[HISS] magnesium oxide (MgO) (Fm-3m), substitutional C on the O site, N↑ − N↓ equivalent to 0 μB at q = +4 and 1 μB at q = +3 (remark: it has rearranged away from the named sites; one charge is never the lowest (negative U); an unsure charge correction; such values missed their lab check): vertical emission energy if radiative (electron capture at charge +4) = 2.03 eV, vertical photoionization energy (electron release from charge +3) = 7.47 eV, vertical emission energy if radiative (hole capture at charge +3) = 0.34 eV, vertical photoionization energy (hole release from charge +4) = 5.78 eV
[DD-r2SCAN] InGaZnO4 (P2/m), Li on Zn's site next to Sn on Ga's site, with its cations ordered, net spin 1 μB at charge +1 and 0 μB at charge 0 (remark: such values missed their lab check): vertical emission energy if radiative (electron capture at charge +1) = 1.87 eV, vertical photoionization energy (hole release from charge +1) = 2.21 eV
[r2SCAN] monoclinic gallium oxide, substitutional Se on the O site, O site, CN = 3 (Ga), d_avg = 1.91 Å, M = 1 μB (q = +3), 0 μB (q = +2) (remark: one charge is never the lowest (negative U); such energies were too low in their lab check): vertical emission energy if radiative (electron capture at charge +3) = 1.87 eV
[DD-r2SCAN] cubic boron arsenide, substitutional Mn on the B site, N↑ − N↓ equivalent to 3 μB at q = +1 and 4 μB at q = 0 (remark: may be a broken-symmetry spin state; such values missed their lab check): vertical emission energy if radiative (electron capture at charge +1) = 1.71 eV, vertical photoionization energy (electron release from charge 0) = 1.86 eV, vertical photoionization energy (hole release from charge +1) = 0.17 eV
[HISS] gallium antimonide-I, Ga vacancy, N↑ − N↓ equivalent to 1 μB at q = -2 and 0 μB at q = -3 (remark: such values missed their lab check): vertical emission energy if radiative (electron capture at charge -2) = 0.35 eV, vertical photoionization energy (electron release from charge -3) = 0.62 eV, vertical emission energy if radiative (hole capture at charge -3) = 0.46 eV, vertical photoionization energy (hole release from charge -2) = 0.73 eV
[HISS] diamond (carbon), S at a substitutional site next to a vacancy, N↑ − N↓ equivalent to 1 μB at q = -1 and 0 μB at q = -2 (remark: such values missed their lab check): vertical emission energy if radiative (electron capture at charge -1) = 0.67 eV, vertical photoionization energy (electron release from charge -2) = 1.11 eV, vertical emission energy if radiative (hole capture at charge -2) = 4.91 eV, vertical photoionization energy (hole release from charge -1) = 5.35 eV
[HISS] 3C-SiC (F-43m), Au on Si's site, net spin 2 μB at charge +1 and 3 μB at charge 0 (remark: such values missed their lab check): vertical emission energy if radiative (electron capture at charge +1) = 1.81 eV, vertical photoionization energy (electron release from charge 0) = 2.31 eV, vertical emission energy if radiative (hole capture at charge 0) = 0.44 eV, vertical photoionization energy (hole release from charge +1) = 0.94 eV
[r2SCAN] HfSiO4 (I41/amd), N on O's site, net spin 2 μB at charge +3 and 1 μB at charge +2, in a metastable form at charge +2 (remark: one charge is never the lowest (negative U); the same atoms are lower as another defect; the spin is unsure; such energies were too low in their lab check): vertical emission energy if radiative (electron capture at charge +3) = 3.34 eV, vertical photoionization energy (hole release from charge +3) = 2.65 eV
[DD-r2SCAN] baddeleyite (zirconia), substitutional Ir on the Zr site, N↑ − N↓ equivalent to 2 μB at q = +1 and 1 μB at q = 0 (remark: the spin is unsure; the host also self-traps holes; such values missed their lab check): vertical emission energy if radiative (hole capture at charge 0) = 1.22 eV, vertical photoionization energy (hole release from charge +1) = 2.97 eV
[HSE06] wurtzite AlN (P63mc), P on N's site, net spin 0 μB at charge +4 and 1 μB at charge +3 (remark: it has rearranged away from the named sites; the same atoms are lower as another defect; a lower electronic state was found; an unsure charge correction; such energies were too low in their lab check): vertical emission energy if radiative (electron capture at charge +4) = 2.89 eV, vertical photoionization energy (hole release from charge +4) = 2.70 eV
[r2SCAN] wurtzite gallium nitride (P63mc), substitutional Al on the Ga site next to the Ga vacancy, N↑ − N↓ equivalent to 2 μB at q = +1 and 3 μB at q = 0, higher-lying local minimum at q = +1 (remark: may be a broken-symmetry spin state; the spin is unsure; such energies were too low in their lab check): vertical emission energy if radiative (electron capture at charge +1) = 2.04 eV, vertical photoionization energy (hole release from charge +1) = 0.32 eV
[DD-r2SCAN] alpha-quartz SiO2 (P3221), Hf on Si's site next to interstitial F, net spin 0 μB at charge +1 and 1 μB at charge 0, in a metastable form at charge 0 (remark: it has rearranged away from the named sites; the same atoms are lower as another defect; a lower electronic state was found; such values missed their lab check): vertical emission energy if radiative (electron capture at charge +1) = 0.61 eV, vertical photoionization energy (hole release from charge +1) = 9.97 eV
[r2SCAN] ordered Hf0.5Zr0.5O2 (Pc), substitutional Si on the Hf site, N↑ − N↓ equivalent to 1 μB at q = -1 and 0 μB at q = -2 (remark: a lower electronic state was found; the host also self-traps holes; such energies were too low in their lab check): vertical emission energy if radiative (hole capture at charge -2) = 3.09 eV
[HISS] diamond cubic Si (Fd-3m), Te on Si's site next to interstitial C, net spin 0 μB at charge +2 and 1 μB at charge +1 (remark: such values missed their lab check): vertical emission energy if radiative (electron capture at charge +2) = 0.56 eV, vertical photoionization energy (hole release from charge +2) = 0.87 eV
[DD-r2SCAN] zinc-blende InP (F-43m), Rh on In's site, net spin 1 μB at charge +1 and 2 μB at charge 0 (remark: the spin is unsure; such values missed their lab check): vertical emission energy if radiative (electron capture at charge +1) = 0.75 eV, vertical photoionization energy (electron release from charge 0) = 1.09 eV, vertical emission energy if radiative (hole capture at charge 0) = 0.39 eV, vertical photoionization energy (hole release from charge +1) = 0.73 eV
[HISS] alpha-Al2O3 (R-3c), interstitial Cu, net spin 2 μB at charge +3 and 1 μB at charge +2 (remark: such values missed their lab check): vertical emission energy if radiative (electron capture at charge +3) = 6.95 eV, vertical photoionization energy (hole release from charge +3) = 2.50 eV